Computed values

hydroxylated monoclinic HfO2(001), with 7.6 bridging OH per nm², then modified (added HCl: 0.9 per nm²), recoil ejection of Cl from the surface, outermost Cl atom with 1 Cl-Hf bond to the surface, recoil along the outward surface normal, 1.06 nm² cell, 0 K
functional: r2SCAN molecular dynamics
remark: not checked against measurements; it probably comes clear as an ion, and the cost of making it neutral is counted; from the kinematics of one elastic head-on hit from behind, so not a sputtering threshold
minimum He ion energy to give the threshold recoil: 17.0 eV
minimum Ne ion energy to give the threshold recoil: 6.71 eV
minimum Ar ion energy to give the threshold recoil: 6.23 eV
minimum Kr ion energy to give the threshold recoil: 7.43 eV
minimum Xe ion energy to give the threshold recoil: 9.27 eV
minimum electron energy to give the threshold recoil: 92.0 keV